Computed values

compound, symmetry, case, functional, remark, heat of formation [eV per atom]
CuAgN2C2O2, P-1, P-1 order with 100% unlike pairs, rev-vdW-DF2, -, 0.29
Eu4MgZn3Ge4, Imm2, -, DFT-HSE06, doubtful: it includes the strain energy of another functional's geometry, -0.52
PtPdCo6Si4, Pm, -, PET-OMat-S (machine-learned potential), -, -0.45
orthorhombic F6PbZr, Cmme, -, DFT-PBEsol, -, -3.27
trigonal CoNi3Pd2, P3m1, -, DFT-r2SCAN, doubtful: it includes the strain energy of another functional's geometry, 0.08
rhombohedral C3PTa4, R-3m, -, WC, doubtful: it includes the strain energy of another functional's geometry, -0.69
tetragonal CuV, P4/mmm, -, DFT-r2SCAN, -, 0.13
tetragonal Al2TiW5, P-4m2, -, vdW-DF2, -, -0.13
tetragonal F6NaPdTl2, I4/mmm, -, DFT-r2SCAN, -, -2.01
Sc3In2Al2N7, R3m, -, DFT-r2SCAN, -, -1.24
trigonal Hg3MgS3Te, P3m1, -, DFT-r2SCAN, -, -0.49
triclinic C7H6N4Se, P-1, -, r²SCAN+D3(BJ), -, 0.11
tetragonal AlCuSe4Ti, I-4, -, SevenNet-l3i5+D3(BJ) (machine-learned potential), -, -0.69
orthorhombic Ag2GeHgO4, Aem2, -, MACE-MPA-0 (machine-learned potential), -, -0.81
orthorhombic Pd3Pt3Ta2, Pmmm, -, DFT-PBEsol, -, -0.65
rhombohedral AgPtSr2, R3m, -, rMS-RPBEl, doubtful: it includes the strain energy of another functional's geometry, -0.41